Sb4Ta2O11 (P-1, no. 2) (+1.5% biaxial strain in the (001) plane) was studied in r2SCAN meta-GGA, where its calculated band-gap energy equals 3.10 eV.

Within r2SCAN meta-GGA, Y6SiGe5 (C2) (on the lattice of Zr6SiGe5) is found to have a calculated band-gap energy of 0.00 eV.

La2Ir3InSi4 (P-4m2, no. 115) (at 1.5 GPa) was studied in DFT-LDA, where its calculated band-gap energy equals 0.00 eV.

SrFe2O6 (P6_3/mcm, no. 193) was studied in PBEsol+DMFT (remark: not the ground state), where its calculated band-gap energy equals 1.61 eV.